Calculated properties

With RPBE ΔSCF on r2SCAN+rVV10 geometries, we obtain for a Se atom (bonded to 2 C) of gaseous diethylselenium (SeEt2) (isolated molecule) (remark: its lab check passed, but lacked some of these elements) a core-level Se 3d5/2 binding-energy shift (relative to Se bonded to 2 H in gaseous H2Se) of -1.70 eV. With PBEsol ΔSCF on r2SCAN+rVV10 geometries, we obtain for a Se atom (in HSe; bonded to H, and to Al of the surface) of reacted H2Se (split into HSe (on Al) and H (on O)) on bare (0001) surface of α-Al2O3 (coverage 0.73 per nm²) (remark: not checked against measurements; other products may be lower) a core-level Se 3d5/2 binding-energy shift (relative to Se bonded to 2 H in gaseous H2Se) of -2.96 eV. With PBEsol ΔSCF on r2SCAN+rVV10 geometries, we obtain for a Se atom (bonded to 2 H, and to Rh of the surface) of intact adsorbed H2Se on pristine rhodium (111) substrate (coverage 1.01 per nm²) (remark: not checked against measurements; at best metastable, as a reacted form is lower) a core-level Se 3d5/2 binding-energy shift (relative to Se bonded to 2 H in gaseous H2Se, after adding the adsorbate-free surface's work function) of -1.16 eV.